We ran PBEsol on epsilon-LiV$_2$O$_5$ and found that its calculated E$_{gap}$ is 0.00 eV. We ran PET-OMAD-S (machine-learned potential) on Na$_3$PAs$_2$I$_2$ (space group Fmm2, orthorhombic) (remark: without LO-TO splitting) and found that its highest-frequency Γ mode without LO–TO splitting is 627 1/cm. When GaInPSb (space group Pmm2, orthorhombic) (under biaxial strain of +1% in the (001) plane) is calculated with PBE, the lattice constant a is 4.296 angstrom, the unit-cell edge length b is 4.359 angstrom, the c is 6.067 angstrom, the ρ is 4.929 g/cm³, the mean nearest-neighbour (NN) spacing is 2.570 angstrom and the distance from gallium to the closest atom in its first coordination shell is 2.498 angstrom. We ran PW91 on NbW3TiN5 (space group P3m1) and found that its mean density of states in a window of roughly ±0.2 eV centred on E$_F$ is 0.470 states/eV per atom. We ran PBE+D3(BJ) on ZrS$_2$ (space group P$\bar{3}$m1, trigonal) (under biaxial strain of -1.5% in the (0001) plane) and found that its lattice constant a is 3.579 angstrom, its c is 5.748 angstrom, its ρ is 4.045 g/cm³, its mean nearest-neighbour (NN) spacing is 2.546 angstrom, its distance from sulfur to the closest atom in its first coordination shell is 2.546 angstrom and its longest S bond length in the first coordination shell is 2.546 angstrom. In the lab, unstrained ZrS2 (CdI2 type, P-3m1) shows a = 3.69, c = 5.87 Å. In the lab, unstrained ZrS2 (hexagonal, P-3m1) shows a density of 3.82 g/cm³ (theoretical density). We ran PBE+D3(BJ) on ordered In$_{0.5}$Ga$_{0.5}$Se (space group P$\bar{6}$m2, hexagonal) (remark: without LO-TO splitting) and found that its highest-frequency Γ mode without LO–TO splitting is 288 1/cm. When HfZrIrP (space group Pm, monoclinic) is calculated with MACE-MPA-0 (machine-learned potential), the average volume per atom is 17.7 Å³ per atom. When RbZrBr$_3$ (space group P6$_3$/mmc, hexagonal) is calculated with PET-OMat-S (machine-learned potential), the G$_{VRH}$ is 7.18 GPa, the polycrystalline Young's modulus (Hill) is 18.87 GPa, the elastic stiffness constant C$_{11}$ is 22.16 GPa, the elastic stiffness constant C$_{12}$ is 10.67 GPa, the elastic stiffness constant C$_{13}$ is 8.22 GPa and the elastic stiffness constant C$_{33}$ is 66.56 GPa. We ran PBEsol on ordered SnS$_{0.5}$Se$_{0.5}$ (space group R$\bar{3}$m, rhombohedral) (at a pressure of 0.5 GPa) and found that its lattice constant a is 4.125 angstrom, its c is 20.14 angstrom, its ρ is 5.847 g/cm³, its mean nearest-neighbour (NN) spacing is 2.894 angstrom and its mean distance between the tin site and the 6 closest atoms is 2.914 angstrom. When ordered Cd$_{0.25}$Zn$_{0.75}$S (space group P3m1, trigonal) (under biaxial strain of +2% in the (0001) plane) is calculated with Stillinger-Weber (force field), the average volume per atom is 21.4 Å³ per atom. When ordered NbS$_{1.5}$Se$_{0.5}$ (space group P3m1, trigonal) (under biaxial strain of +2% in the (0001) plane) is calculated with GFN1-xTB (tight binding), the calculated E$_{gap}$ is 0.00 eV. When WMoSe$_3$Te (space group P3m1, trigonal) is calculated with rev-vdW-DF2, the calculated minimum vertical band gap is 0.661 eV. We ran PET-OMAD-S (machine-learned potential) on InBN$_2$ (space group I$\bar{4}$2d, tetragonal) and found that its average volume per atom is 9.5 Å³ per atom. When TiTaGe$_2$Si$_2$ (space group F222, orthorhombic) is calculated with r2SCAN, the mean density of states in a window of roughly ±0.2 eV centred on E$_F$ is 0.270 states/eV per atom. We ran PBE+D3 on InAlAsBi (space group Pmm2, orthorhombic) (remark: without LO-TO splitting) and found that its highest-frequency Γ mode without LO–TO splitting is 309 1/cm. We ran PET-OMAD-S (machine-learned potential) on B2 CoAl (space group Pm$\bar{3}$m, cubic) and found that its average volume per atom is 11.2 Å³ per atom. When Ni$_3$Ag$_3$Sn$_2$ (space group Pmm2, orthorhombic) (under biaxial strain of -1% in the (010) plane) is calculated with PBEsol, the calculated E$_{gap}$ is 0.00 eV. We ran PBE on Ta (space group Fm$\bar{3}$m, cubic) and found that its mean density of states in a window of roughly ±0.2 eV centred on E$_F$ is 1.227 states/eV per atom, its average Fermi velocity is 5.526 10⁵ m/s and its E − E(P42/mnm) is 238.7 meV/atom. When Al$_3$Zn (space group Pm$\bar{3}$m, cubic) is calculated with PBEsol, the lowest optical-branch frequency at the BZ center (negative for an imaginary mode) is 130.6 1/cm. We ran PBEsol on PbZnZr$_2$O$_6$ (space group P4/mmm, tetragonal) and found that its lowest optical-branch frequency at the BZ center (negative for an imaginary mode) is -268.2 1/cm. We ran MACE-MPA-0 (machine-learned potential) on Pb2SeSO6 (space group Pm) and found that its heat of formation is -1.33 eV/atom. We ran PET-MAD-S 1.6 (machine-learned potential) on MgHgSe2 (space group R-3m) and found that its heat of formation is -0.72 eV/atom. We ran SevenNet-0 (machine-learned potential) on Ag$_3$Zn$_3$CdSn (space group Pmm2, orthorhombic) and found that its lowest optical-branch frequency at the BZ center (negative for an imaginary mode) is 18.14 1/cm. We ran HSEsol on InB$_2$N$_2$P (space group Cm, monoclinic) and found that its calculated minimum vertical band gap is 2.257 eV. We ran PBEsol on NiCu7 (space group C2/m) (-1.2% biaxial strain in the (001) plane) and found that its lattice constant a is 8.607 angstrom, its unit-cell edge length b is 4.983 angstrom, its c is 4.377 angstrom, its ρ is 9.417 g/cm³, its mean nearest-neighbour (NN) spacing is 2.482 angstrom and its distance from copper to the closest atom in its first coordination shell is 2.476 angstrom. When NaPb3 (space group Pm-3m) is calculated with MACE-MPA-0 (machine-learned potential) (remark: without LO-TO splitting), the highest-frequency Γ mode without LO–TO splitting is 133 1/cm. When MnFe3Ge8 (space group C222) is calculated with LDA, the calculated E$_{gap}$ is 0.00 eV. When La2Pd3IrPb4 (space group P4mm) is calculated with PET-MAD-S 1.6 (machine-learned potential), the average volume per atom is 24.0 Å³ per atom. When Ni$_3$Pd (space group Pmm2, orthorhombic) is calculated with EAM (force field), the G$_{VRH}$ is 53.69 GPa, the polycrystalline Young's modulus (Hill) is 143.2 GPa, the Poisson's ratio (Voigt–Reuss–Hill average) is 0.334, the longitudinal wave velocity of the polycrystalline aggregate is 4.720 km s⁻¹, the S-wave velocity of the polycrystalline material is 2.357 km s⁻¹ and the elastic Debye temperature θ$_D$ is 342.6 K. When Ge$_2$ZrTiO$_6$ (space group Fm$\bar{3}$m, cubic) is calculated with PBE (remark: doubtful: it includes the strain energy of another functional's geometry), the heat of formation is -2.01 eV/atom. When TiSiCSn (space group R3m, rhombohedral) is calculated with SevenNet-0 (machine-learned potential) (remark: doubtful: it includes the strain energy of another functional's geometry), the heat of formation is 0.28 eV/atom. When SrMnOsO$_4$ (space group I4mm, tetragonal) is calculated with PBEsol, the average volume per atom is 12.6 Å³ per atom.